Calculated properties

hexagonal HfNi6Ge6 (P6/mmm) was studied in PET-OMat-S (machine-learned potential), where its elastic constant C44 equals 54.94 GPa, its Poisson's ratio (Hill average) equals 0.324, its longitudinal speed of sound in a polycrystal equals 4.939 km/s, its transverse speed of sound in a polycrystal equals 2.521 km/s and its elastic Debye temperature equals 352.7 K.

Within MACE-MPA-0 (machine-learned potential), tetragonal MoW6Al (P4/mmm) is found to have an elastic constant C44 of 99.29 GPa, a Poisson's ratio (Hill average) of 0.348, a longitudinal speed of sound in a polycrystal of 5.201 km/s, a transverse speed of sound in a polycrystal of 2.513 km/s and an elastic Debye temperature of 334.5 K.

Within MACE-MPA-0 (machine-learned potential), tetragonal NbPd (P4/mmm) is found to have an elastic constant C44 of 95.68 GPa, a Poisson's ratio (Hill average) of 0.342, a longitudinal speed of sound in a polycrystal of 5.254 km/s, a transverse speed of sound in a polycrystal of 2.575 km/s and an elastic Debye temperature of 339.1 K.

TaCrW2C3 (R3m) was studied in PET-OMat-S (machine-learned potential), where its elastic constant C44 equals 91.65 GPa, its Poisson's ratio (Hill average) equals 0.333, its longitudinal speed of sound in a polycrystal equals 5.714 km/s, its transverse speed of sound in a polycrystal equals 2.861 km/s and its elastic Debye temperature equals 428.4 K.

Ni9ZnBi2 (P4/mmm) was studied in SevenNet-0 (machine-learned potential), where its elastic constant C44 equals 56.76 GPa, its Poisson's ratio (Hill average) equals 0.343, its longitudinal speed of sound in a polycrystal equals 4.411 km/s, its transverse speed of sound in a polycrystal equals 2.155 km/s and its elastic Debye temperature equals 305.9 K.

HfTi4C4P (I4/mmm) was studied in MACE-MPA-0 (machine-learned potential), where its elastic constant C44 equals 103.7 GPa, its Poisson's ratio (Hill average) equals 0.205, its longitudinal speed of sound in a polycrystal equals 7.779 km/s, its transverse speed of sound in a polycrystal equals 4.736 km/s and its elastic Debye temperature equals 682.9 K.

Within r2SCAN, cubic EuPd5 (F-43m) is found to have an elastic constant C44 of 48.58 GPa, a largest spin moment on one atom of 6.643 μB, a Poisson's ratio (Hill average) of 0.353, a longitudinal speed of sound in a polycrystal of 4.164 km/s, a transverse speed of sound in a polycrystal of 1.982 km/s and an elastic Debye temperature of 255.1 K.

Within MACE-MPA-0+D3(BJ) (machine-learned potential), HfSn2S6 (P-31m) is found to have an elastic constant C44 of 13.51 GPa and a Poisson's ratio (Hill average) of 0.279.

trigonal Ga2AlAs2Bi (P3m1) (same cell size and shape as Ga2AlAs2Sb) was studied in PBEsol, where its elastic constant C44 equals 23.11 GPa, its Poisson's ratio (Hill average) equals 0.321, its longitudinal speed of sound in a polycrystal equals 4.154 km/s, its transverse speed of sound in a polycrystal equals 2.133 km/s and its elastic Debye temperature equals 244.0 K.

trigonal SnPb2Se3 (P-3m1) was studied in LDA, where its elastic constant C44 equals 54.64 GPa, its Poisson's ratio (Hill average) equals 0.251, its longitudinal speed of sound in a polycrystal equals 3.633 km/s, its transverse speed of sound in a polycrystal equals 2.096 km/s and its elastic Debye temperature equals 232.1 K.

Within PBEsol, tetragonal Pb5CdSe3S3 (P4/mmm) is found to have an elastic constant C44 of 15.81 GPa, a Poisson's ratio (Hill average) of 0.280, a longitudinal speed of sound in a polycrystal of 3.473 km/s, a transverse speed of sound in a polycrystal of 1.919 km/s and an elastic Debye temperature of 214.3 K.

Within MEAM (force field), V7Ni (I4/mmm) is found to have an elastic constant C44 of 74.06 GPa, a Poisson's ratio (Hill average) of 0.332, a longitudinal speed of sound in a polycrystal of 6.316 km/s, a transverse speed of sound in a polycrystal of 3.164 km/s and an elastic Debye temperature of 446.9 K.